DFT results

| crystal | system | theory | remark | contribution of the assigned motion to the band [%] |
|---|---|---|---|---|
| α-cristobalite SiO2(101) with 4.9 single silanols per nm² | band of the bend of OH bonded to Si (mixed with the Si-O stretch of OH bonded to Si; motion of the slab's own bonds; the higher in wavenumber of 2 such; 2 modes per cell) at the reacting site before the step Al-O-H* + HfCl4 → Al-O-HfCl3* + HCl (earlier: AlMe3 monomer binds at O-H and loses Me as CH4, then H2O replaces the grafted group's Me with OH, releasing CH4 (twice)), 1.6 nm² cell | r²SCAN+rVV10 | - | 43 |
| OH-terminated amorphous InGaZnO4 (6.9 OH nm⁻²) | band of the rock of CH3 bonded to Al (the lower in wavenumber of 2 such; 2 modes per cell) at the reacting site after the step O-H* + AlMe3 → O-AlMe2* + CH4, A_cell = 1.2 nm² | r²SCAN+rVV10 | one small patch, and a learned potential made the glass; the product may have lower forms | 68 |